Simulation summary

TaLaCd$_2$N$_4$ (space group I-4m2), keeping the Ca$_2$LaTaN$_4$ lattice by WC -> N(E) within ~0.2 eV of E$_F$ 0.051 states/eV per atom
NbAs (space group P-6m2) by WC -> N(E) within ~0.2 eV of E$_F$ 0.205 states/eV per atom, average electron speed at the Fermi level 3.298 10⁵ m/s
Pt3Al (space group Pm-3m) by AM05 -> N(E) within ~0.2 eV of E$_F$ 0.688 states/eV per atom, average electron speed at the Fermi level 3.823 10⁵ m/s
In$_3$Ag$_5$Cu$_2$ (space group Pm), pressurized to 3 GPa by r²SCAN -> N(E) within ~0.2 eV of E$_F$ 0.295 states/eV per atom
Tl2SbBi (space group P4/mmm), +1% uniaxial strain along [001] by r²SCAN -> N(E) within ~0.2 eV of E$_F$ 0.483 states/eV per atom, average electron speed at the Fermi level 6.738 10⁵ m/s
L12 Pt$_3$Ag by LDA -> N(E) within ~0.2 eV of E$_F$ 0.849 states/eV per atom
HgLiB$_2$ (space group P-6m2), pressurized to 6 GPa by PBE -> N(E) within ~0.2 eV of E$_F$ 0.302 states/eV per atom, average electron speed at the Fermi level 6.090 10⁵ m/s
ZnFeMn$_2$C (space group P4/mmm), +1.6% strain applied along the [001] axis by PBE -> N(E) within ~0.2 eV of E$_F$ 0.757 states/eV per atom, spin polarization around the Fermi energy -68.23 %, highest spin moment of any atom 2.351 μB, ΔE vs. the undeformed cell 2.496 meV per atom, uniaxial stress (tension positive) 4.291 GPa